First-principles data

1. quartz (silicon dioxide) (space group P3221, No. 154), interstitial silver, charge 0, spin 1/2, about C2 symmetry, nucleus: Ag with 4 O at 2.36 to 2.58 Å and 1 Si at 2.46 Å, part of the defect and with the most spin: PBEsol on HSE06 geometries (remark: transition-metal guests' couplings missed their lab check; this charge is never the stable one; the orbital term is left out, and may be large) axial ¹⁰⁷Ag hyperfine coupling b (A∥ = a + 2b) -4.58 MHz